First-principles data

Q: What does HSE06 ΔSCF on r2SCAN+rVV10 geometries give for a surface O atom (bonded to 2 Si, and to Al of the adsorbate; 0.1 Å above the adsorbate-free surface's top heavy atom) beside intact adsorbed AlCl3 on α-cristobalite SiO2(101) with 4.9 Si-H groups per nm² (θ = 0.61 nm⁻²) (remark: its lab check passed, but had no case like this)?
A: The BE(O 1s) relative to E_vac of the surface prior to adsorption (single-line experimental calibration) is 538.95 eV and the O 1s chemical shift referenced to the substrate's own O 1s line is 1.32 eV.

Q: What does PBEsol ΔSCF on r2SCAN+rVV10 geometries give for a surface O atom (bonded to 2 Hf, and to Zr of the adsorbate; 0.2 Å above the adsorbate-free surface's top heavy atom) beside intact adsorbed ZrCl4 on bare monoclinic HfO2(001) (coverage 0.95 per nm²) (remark: its lab check passed, but had no case like this; the surface is metastable, as it has a lower form; partly dissociated, with a bond stretched by over 18%; a bond of the surface opens)?
A: The BE(O 1s) relative to E_vac of the surface prior to adsorption (single-line experimental calibration) is 536.21 eV and the O 1s chemical shift referenced to the substrate's own O 1s line is 0.03 eV.